DFT results

At the r²SCAN+rVV10 level, CrZrSe4 in No. 10 shows an E_exf of 22.3 meV/Å², an E_exf of 85 meV/atom, a monolayer DOS at E_F of 0.40 per eV per atom, a Φ_monolayer of 6.13 eV and a net magnetisation M of the isolated layer of 2.37 μB per formula unit.
At the r²SCAN+rVV10 level, UH4C8O6 in No. 2 shows an E_exf of 15.6 meV/Å², an E_exf of 41 meV/atom, a monolayer ionization energy of 7.35 eV and an electron affinity of an isolated layer of 4.75 eV.
At the r²SCAN+rVV10 level, Y2OBr3 in No. 12 shows an E_exf of 15.2 meV/Å², an E_exf of 48 meV/atom, a monolayer ionization energy of 4.09 eV and an electron affinity of an isolated layer of 2.75 eV.
According to r²SCAN+rVV10, ZrSeS in No. 11 has an E_exf of 17.8 meV/Å², an E_exf of 71 meV/atom, an exfoliation energy from a more stable stacking of 18.1 meV/Å² and a monolayer ionization energy of 6.27 eV.
According to r²SCAN+rVV10, Ti3Se2 in No. 139 has an E_exf of 27.6 meV/Å², an E_exf of 62 meV/atom, a monolayer DOS at E_F of 0.38 per eV per atom, a Φ_monolayer of 4.31 eV and a monolayer thickness t (top to bottom atomic plane) of 5.29 Å.
According to r²SCAN+rVV10, LaSnOSe2 in No. 129 has an E_exf of 27.0 meV/Å², an E_exf of 44 meV/atom, a monolayer DOS at E_F of 0.12 per eV per atom, a Φ_monolayer of 5.43 eV and a monolayer thickness t (top to bottom atomic plane) of 12.13 Å.
According to r²SCAN+rVV10, CrTiS4 in No. 12 has an E_exf of 22.3 meV/Å², an E_exf of 72 meV/atom, an exfoliation energy from a more stable stacking of 22.9 meV/Å², a monolayer DOS at E_F of 0.32 per eV per atom and a Φ_monolayer of 6.43 eV.
According to r²SCAN+rVV10, YGaF6 in No. 12 has an E_exf of 25.0 meV/Å², an E_exf of 81 meV/atom, an exfoliation energy without layer relaxation of 31.5 meV/Å² and a monolayer ionization energy of 10.17 eV.
At the r²SCAN+rVV10 level, Pb2CdO2ICl in No. 8 shows an E_exf of 20.0 meV/Å², an E_exf of 69 meV/atom and a vacuum level difference between the two sides of the monolayer of 0.17 eV.
According to r²SCAN+rVV10, Tl2TeF in No. 12 has an E_exf of 18.9 meV/Å², an E_exf of 96 meV/atom and an exfoliation energy from a more stable stacking of 19.9 meV/Å².
At the r²SCAN+rVV10 level, Ge2As2Se5 in No. 164 shows an E_exf of 20.3 meV/Å², an E_exf of 29 meV/atom, a monolayer ionization energy of 5.08 eV and an electron affinity of an isolated layer of 4.46 eV.
According to r²SCAN+rVV10, Ca2LaZn2Ge2 in No. 166 has an E_exf of 63.6 meV/Å², an E_exf of 140 meV/atom, an exfoliation energy from a more stable stacking of 64.1 meV/Å², a monolayer DOS at E_F of 0.71 per eV per atom and a Φ_monolayer of 3.35 eV.
According to r²SCAN+rVV10, BiScCl6 in C2 has an E_exf of 10.2 meV/Å², an E_exf of 49 meV/atom, a monolayer ionization energy of 7.98 eV and an electron affinity of an isolated layer of 3.86 eV.
At the r²SCAN+rVV10 level, SrSn2P2 in No. 164 shows an E_exf of 23.1 meV/Å², an E_exf of 65 meV/atom and an exfoliation energy from a more stable stacking of 32.0 meV/Å².
According to r²SCAN+rVV10, HgGa2I2 in No. 166 has an E_exf of 13.0 meV/Å², an E_exf of 44 meV/atom and a monolayer ionization energy of 4.82 eV.
According to r²SCAN+rVV10, Cs2LiAlP2 in No. 72 (remark: The free layer's ionisation energy lies outside the usual range, so it may be wrong) has an E_exf of 19.5 meV/Å², an E_exf of 63 meV/atom, a monolayer ionization energy of 1.22 eV and an electron affinity of an isolated layer of 0.88 eV.
According to r²SCAN+rVV10, CrTeS4 in No. 10 has an E_exf of 18.8 meV/Å², an E_exf of 70 meV/atom, a monolayer DOS at E_F of 0.12 per eV per atom and a monolayer band overlap of 0.05 eV.
At the r²SCAN+rVV10 level, BaRh in No. 166 shows an E_exf of 28.5 meV/Å², an E_exf of 119 meV/atom, a monolayer DOS at E_F of 1.03 per eV per atom, a Φ_monolayer of 2.29 eV and a net magnetisation M of the isolated layer of 0.33 μB per formula unit.
At the r²SCAN+rVV10 level, SiP in No. 12 shows an E_exf of 16.2 meV/Å², an E_exf of 49 meV/atom, a monolayer ionization energy of 6.06 eV and an electron affinity of an isolated layer of 3.92 eV.
According to r²SCAN+rVV10, Rh2ZrTe3 in No. 11 has an E_exf of 29.0 meV/Å², an E_exf of 111 meV/atom, a monolayer DOS at E_F of 0.58 per eV per atom, a Φ_monolayer of 4.66 eV and a monolayer thickness t (top to bottom atomic plane) of 3.86 Å.
According to r²SCAN+rVV10, Mg3ZnBr8 in R-3m has an E_exf of 12.0 meV/Å², an E_exf of 50 meV/atom, a monolayer ionization energy of 7.63 eV and an electron affinity of an isolated layer of 3.39 eV.
At the r²SCAN+rVV10 level, ordered SnTe0.5Se1.5 in No. 31 shows an E_exf of 17.7 meV/Å², an E_exf of 78 meV/atom and a vacuum level difference between the two sides of the monolayer of 0.25 eV.
At the r²SCAN+rVV10 level, KC6O3NH2Cl2 in P-1 shows an E_exf of 12.6 meV/Å², an E_exf of 12 meV/atom, a monolayer ionization energy of 5.55 eV, an electron affinity of an isolated layer of 4.06 eV and a monolayer thickness t (top to bottom atomic plane) of 14.03 Å.
According to r²SCAN+rVV10, Ti2PS10 in No. 18 has an E_exf of 14.7 meV/Å², an E_exf of 49 meV/atom, a monolayer ionization energy of 6.09 eV, an electron affinity of an isolated layer of 5.13 eV and a monolayer thickness t (top to bottom atomic plane) of 8.24 Å.
According to r²SCAN+rVV10, Sr3Pd in No. 63 has an E_exf of 51.3 meV/Å², an E_exf of 283 meV/atom, a monolayer DOS at E_F of 0.74 per eV per atom, a Φ_monolayer of 2.79 eV and a monolayer thickness t (top to bottom atomic plane) of 4.46 Å.
According to r²SCAN+rVV10, LaZnAsSe in R-3m has an E_exf of 16.2 meV/Å², an E_exf of 33 meV/atom, a monolayer ionization energy of 6.49 eV, an electron affinity of an isolated layer of 5.87 eV and a monolayer thickness t (top to bottom atomic plane) of 10.22 Å.
At the r²SCAN+U+rVV10 level, Fe(SO4)2 in No. 12 shows an E_exf of 20.9 meV/Å², an E_exf of 41 meV/atom, a monolayer ionization energy of 9.27 eV and an electron affinity of an isolated layer of 9.11 eV.
At the r²SCAN+rVV10 level, Pr2GeBrCl in No. 156 (remark: 4f levels left out) shows an E_exf of 13.6 meV/Å², an E_exf of 44 meV/atom, a vacuum level difference between the two sides of the monolayer of 0.24 eV and a monolayer thickness t (top to bottom atomic plane) of 6.77 Å.
According to r²SCAN+rVV10, LuSAt in No. 59 has an E_exf of 13.6 meV/Å², an E_exf of 48 meV/atom, a monolayer ionization energy of 6.14 eV and an electron affinity of an isolated layer of 3.47 eV.
At the r²SCAN+rVV10 level, TiSeS in P21/m shows an E_exf of 20.5 meV/Å², an E_exf of 71 meV/atom, an exfoliation energy from a more stable stacking of 21.2 meV/Å², a monolayer DOS at E_F of 0.08 per eV per atom and a monolayer band overlap of 0.09 eV.
According to r²SCAN+rVV10, Ca3Sb2Te2S4 in R-3m has an E_exf of 19.2 meV/Å², an E_exf of 25 meV/atom and a monolayer ionization energy of 5.22 eV.
According to r²SCAN+rVV10, K(NH3)2Br in No. 15 has an E_exf of 12.8 meV/Å², an E_exf of 23 meV/atom, an exfoliation energy without layer relaxation of 17.6 meV/Å² and a monolayer ionization energy of 6.06 eV.